Computed values

crystal	symmetry	case	functional	remark	result
W_Ni in NiSi(010) (Ni/Si-terminated, site depth 3.3 Å)	-	b < a < c setting	rev-vdW-DF2	this method missed its lab check on pure metals	substitution energy (W taken from solid W, Ni returned to ferromagnetic solid Ni) 2.05 eV; segregation energy (from the like site 5.0 Å deep, negative if this site is favored) -0.14 eV
Sb-substituted 4H-SiC (P63mc, 2.78% of Si atoms replaced, dopant density 1.3×10²¹ cm⁻³)	-	uncharged dopants in a regular array, each on a quasi-cubic site next to 4 carbon atoms, r2SCAN lattice as before doping, 3m symmetry at the dopant, SOC ignored	HSE06 on r²SCAN geometries	not checked against measurements; another form is close in energy, and other methods may prefer it	Fermi level above the conduction band edge (undoped host with as many electrons in jellium) 0.384 eV
Si(111) covered by 1 ML F (one per top Si atom)	-	etch step ClF(g) → Cl (on the site's own Si) + F (on the site's own Si), with the surface's Si-Si (the named bond) and Si-F parted (the first reaction of ClF near the Si-Si back bond of (*Si)3SiF), surface area of 1.15 nm² per cell	rev-vdW-DF2//r²SCAN+rVV10	not checked against measurements	adsorption energy before reaction (negative if bound) -0.11 eV; reaction energy (from the separated reactants to the product) -3.62 eV
Ge–H bond-breaking reaction between the HF2⁻ anion and the Ge model cluster GeH(GeH3)2-H with water as solvent	-	2 more waters included explicitly, 1 mol dm⁻³ etchant, proceeds directly with no adduct	r²SCAN-D4/SMD//B3LYP-D4	this method missed its lab check; ωB97M-V's barriers for Ge and SiGe are far above those from measured etch rates	Gibbs energy barrier at 25 °C (largest rise from the reactants or any minimum reached first) 122.0 kJ/mol; log10 of the Eyring rate per bond in s⁻¹ (25 °C, 1 mol/L of etchant) -8.6
gaseous IBr	-	name: iodine monobromide	r²SCAN-D4//ωB97X-D3(BJ)	not checked against measurements	vertical ionization energy 9.54 eV; adiabatic ionization energy 9.55 eV; adiabatic electron affinity 2.74 eV
W(110) (clean surface)	-	ordered monolayer of the sulfonic acid C4H10O3S (R-SO3H → RSO3* + ½ H2, R = butyl), 4.04 molecules per square nanometre, with 2 in the computational cell	optB88-vdW on rev-vdW-DF2 geometries	this kind of calculation missed its lab check; such changes were mostly too negative; noisy by about 0.05 eV	change in work function on coating -3.28 eV
B1-phase AlN with Er occupying 33.3% of cation sites	-	cell and ions relaxed to zero stress, single Al32Er16N48 SQS cell	HSE06 on r²SCAN+rVV10 geometries	not checked against measurements; 4f levels left out	highest filled level relative to the wurtzite phase's (aligned at the anions) 0.79 eV; lowest empty level relative to the wurtzite phase's (aligned at the anions) -0.42 eV
bond scission in SiCl3I* yielding SiCl3* + I* on Si-terminated TiSi(210) (axes chosen so that b < c < a)	-	-	r²SCAN+rVV10//rev-vdW-DF2	not checked against measurements	reaction energy (each species adsorbed separately) -1.61 eV
gas-phase reaction e + TaClBr3 → TaBr3 + Cl⁺ + 2e	-	-	ωB97M-V//ωB97X-D3(BJ)	not checked against measurements; a ground state's spin is unsure	thermochemical threshold energy at 0 K 17.45 eV
Zr3Cu4Si4	Immm	r²SCAN geometry, a < b < c setting	GGA-PBEsol	-	mean Fermi velocity 4.11 ×10⁵ m/s
amorphous oxide of In and Zn in the atomic ratio 1:3	-	O atom (bonded to 2 In and 2 Zn at 2.01 to 2.29 Å), defect-free, melt-quenched sample 4	LAK on r²SCAN geometries	such values missed their lab check; a learned potential made the glass	quadrupole coupling C_Q of ¹⁷O 3.12 MHz
amorphous Si3N4 with 4.3 NH2 and 4.3 NH per nm²	-	reaction Ge2H6 → Ge2H5* + H* (with the H going to the surface's N, opening one of the surface's Si-N bonds), 1.16 nm² cell	ωB97M-V//r²SCAN+rVV10 with a CCSD(T) cluster correction	not checked against measurements; its edge-sharing tetrahedra may be unusually reactive; one patch of a glass that a learned potential made; the slab has a lower form	reaction energy (from the separated reactants to the adsorbed products) 0.00 eV